First-principles data

Task: estimate the AM05 result for the SrZn₂Sb₂(11-20) surface (space group P-3m1, No. 164) (slab thickness = 6.7 Å) (remark: doubtful: it includes the strain energy of another functional's geometry).
Answer: surface energy per unit area 0.52 J/m^2

Task: estimate the PBEsol result for the (0001) surface of hcp Mg (space group P63/mmc) (20.6 Å film).
Answer: surface energy per unit area 0.64 J/m^2
Measurements on Mg (P63/mmc) find a mean surface energy of 0.79 J/m².

Q: What does AM05 give for the (110) surface of L10 FeNi (space group P4/mmm) (7.0 Å film)?
A: The surface energy per unit area is 3.02 J/m^2.

Q: What does LDA give for the indium(I) iodide(010) surface (space group Cmcm, No. 63) (slab thickness = 6.2 Å) (remark: doubtful: it includes the strain energy of another functional's geometry)?
A: The surface energy per unit area is 0.23 J/m^2.

Task: estimate the r2SCAN+SOC result for the (11-20) surface of WC-type NbN (space group P-6m2) (5.9 Å film) (remark: doubtful: it includes the strain energy of another functional's geometry).
Answer: surface energy per unit area 3.13 J/m^2

Q: What does PBEsol give for the Pb₂SnTiO₆(100) surface (space group I4/m, No. 87) (slab thickness = 8.5 Å) (remark: doubtful: it includes the strain energy of another functional's geometry)?
A: The surface energy per unit area is 1.11 J/m^2.

Q: What does LDA give for the YScInN₃(110) surface (space group I4mm, No. 107) (slab thickness = 7.0 Å) (remark: doubtful: it includes the strain energy of another functional's geometry)?
A: The surface energy per unit area is 1.19 J/m^2.

Q: What does PET-MAD-S 1.6 (machine-learned potential) give for the TiPdGe(10-10) surface (space group P-62m, No. 189) (slab thickness = 9.6 Å)?
A: The surface energy per unit area is 1.93 J/m^2.

Q: What does LDA give for the Li₂MnCoAs₂(001) surface (space group P-4m2, No. 115) (slab thickness = 12.4 Å) (remark: doubtful: it includes the strain energy of another functional's geometry)?
A: The surface energy per unit area is 0.44 J/m^2.

Task: estimate the PET-OMAD-S (machine-learned potential) result for the PtPdSi(10-10) surface (space group P-62m, No. 189) (slab thickness = 16.7 Å).
Answer: surface energy per unit area 1.83 J/m^2

Task: estimate the PBEsol result for the In₄P₂AsSb(010) surface (space group Cm, No. 8) (slab thickness = 10.9 Å) (remark: doubtful: it includes the strain energy of another functional's geometry).
Answer: surface energy per unit area 0.53 J/m^2

Task: estimate the r2SCAN result for the Ta₃MoCo₂(110) surface (space group Fmm2, No. 42) (slab thickness = 8.5 Å) (remark: doubtful: it includes the strain energy of another functional's geometry).
Answer: surface energy per unit area 3.06 J/m^2

Task: estimate the MACE-MPA-0 (machine-learned potential) result for the wurtzite boron phosphide(10-10) surface (slab thickness = 11.1 Å).
Answer: surface energy per unit area 1.45 J/m^2

Task: estimate the PBE result for the monoclinic zirconia(001) surface (space group P2₁/c, No. 14) (slab thickness = 10.4 Å) (remark: doubtful: it includes the strain energy of another functional's geometry).
Answer: surface energy per unit area 1.20 J/m^2
When ZrO2 (monoclinic, P21/c) is measured, the mean surface energy is 2.9 J/m² (surface enthalpy, hydrated surface, averaged over facets, calorimetry on nanoparticles).

Q: What does r2SCAN+SOC give for the VNbN₂(110) surface (space group Cmc2₁, No. 36) (slab thickness = 3.9 Å) (remark: doubtful: it includes the strain energy of another functional's geometry)?
A: The surface energy per unit area is 2.91 J/m^2.

Task: estimate the PW91 result for the C49-titanium disilicide(001) surface (slab thickness = 7.1 Å) (remark: doubtful: it includes the strain energy of another functional's geometry).
Answer: surface energy per unit area 1.56 J/m^2